Task: estimate the r²SCAN-D4/SMD//B3LYP-D4 result for cleavage of the Hf–O bond by the oxygen atom of NH2OH in a Hf(OH)3-OHf(OH)3 cluster representing HfO2 in water (explicit solvation by 3 further H2O, 1 mol dm⁻³ etchant, mechanism in which the metal first coordinates the new ligand) (remark: this method missed its lab check; the change with temperature is unreliable; the metal has fewer neighbors than in many solids, so may react far more easily than its film; the metal may hold too few waters; ωB97M-V's barriers on metals are below measured ones; forms with a further bridge, which can be much lower, were left out).
Answer: log10 of the reaction rate per bond in 1/s from the Eyring equation at 80 °C with 1 M etchant 5.6

Q: What does r²SCAN-D4/SMD//B3LYP-D4 give for HF2⁻-mediated Si–Si scission of Si(SiH3)(SnH3)(OH)-SiH3 (a cluster representing SiGeSn) in aqueous medium (with 3 extra explicit water molecules and 1 M etchant, via an associative route) (remark: this method missed its lab check; the change with temperature is unreliable)?
A: The log10 of the reaction rate per bond in 1/s from the Eyring equation at 80 °C with 1 M etchant is 0.8.

Q: What does LC-ωPBE-D3(BJ)/SMD//B3LYP-D4 give for low-k OSG Si-O scission by F⁻(aq) with NH4⁺(aq) (cluster model Si(CH3)(OH)2-OSi(OH)3) (1 M pre-complexed etchant, +3 explicit H2O, associative route) (remark: this method missed its lab check; the change with temperature is unreliable)?
A: The common logarithm of the transition-state theory (TST) rate per bond per second with 1 molar pre-associated etchant at 80 °C is 1.2.

Q: What does LC-ωPBE-D3(BJ)/SMD//B3LYP-D4 give for the aqueous cleavage of the Y-O bond of Y(OH)2(H2O)-OY(OH)2(H2O) (a cluster model of Y2O3) by HF (3 further explicit waters, etchant at 1 mol/L, a path on which the metal first binds the new group) (remark: this method missed its lab check; the change with temperature is unreliable; the metal has fewer neighbors than in many solids, so may react far more easily than its film; the metal may hold too few waters; ωB97M-V's barriers on metals are below measured ones; forms with a further bridge, which can be much lower, were left out)?
A: The log10 of the reaction rate per bond in 1/s from the Eyring equation at 80 °C with 1 M etchant is 6.7.

Q: What does r²SCAN-D4/SMD//B3LYP-D4 give for the aqueous cleavage of the Ge-O bond of Ge(SiH3)3-OH (a cluster model of SiGe) by HF with H3O⁺ (3 further explicit waters, etchant at 1 mol/L, its parts already together, associative path) (remark: this method missed its lab check; the change with temperature is unreliable; rough, as its top isn't a saddle)?
A: The common logarithm of the transition-state theory (TST) rate per bond per second with 1 molar pre-associated etchant at 80 °C is 5.6.

Q: What does ωB97M-V/C-PCM//B3LYP-D4 give for the reaction of Si(OH)3-OPO(OH)2 (cluster model of phosphosilicate glass) with water, assisted by NH3, that cleaves the Si-O bond in aqueous solution (with 3 extra explicit water molecules and 1 M etchant, via an associative route) (remark: this method missed its lab check; the change with temperature is unreliable)?
A: The log10 of the reaction rate per bond in 1/s from the Eyring equation at 80 °C with 1 M etchant is 6.1.

Q: What does DLPNO-CCSD(T)/CBS//B3LYP-D4 plus ωB97M-V/SMD solvation give for aqueous OH⁻ etching of the Si–O bond of Si(OH)3-OC2H5 (cluster model of deposited SiO2) (with 3 extra explicit water molecules and 1 M etchant, via an associative route) (remark: this method missed its lab check; the change with temperature is unreliable)?
A: The log10 of the reaction rate per bond in 1/s from the Eyring equation at 80 °C with 1 M etchant is 4.7.

Task: estimate the LC-ωPBE-D3(BJ)/SMD//B3LYP-D4 result for the aqueous PO(OH)2-OSi(OH)3 + HF reaction (P–O cleavage, cluster model of phosphosilicate glass) (with 3 extra explicit water molecules and 1 M etchant, via an associative route) (remark: this method missed its lab check).
Answer: log10 of the reaction rate per bond in 1/s from the Eyring equation at 25 °C with 1 M etchant -8.8